Calculated properties

formula  symmetry  system  theory  density of states within about 0.2 eV of the Fermi level [states/eV per atom]
(100) tetragonal NiAg2Al4 surface  I4mm  t_film = 4.3 Å  r²SCAN  0.444